We ran PBEsol on AuRbSe₂ (P4/mbm, No. 127) and found that its hole mass (harmonic mean over directions) is 4.201 m_e, its shear modulus (Hill average) is 11.34 GPa, its Young's modulus (Hill average) is 29.15 GPa, its elastic constant C11 is 28.34 GPa, its elastic constant C12 is 13.47 GPa and its elastic constant C13 is 12.85 GPa.
We ran PBEsol on SrMgC4 (Cmmm) and found that its lowest optical phonon at the zone centre (negative if imaginary) is -168.3 cm⁻¹, its mean electronic relative permittivity is 3.748 and its long-wavelength refractive index (mean over directions) is 1.936.
We ran HSE06 on Sc₂SSeH₂ (P3̄m1, No. 164) and found that its calculated band gap is 1.76 eV.
We ran PBEsol on Zr3TiV4Ge4 (I4mm) and found that its bulk modulus is 161 GPa.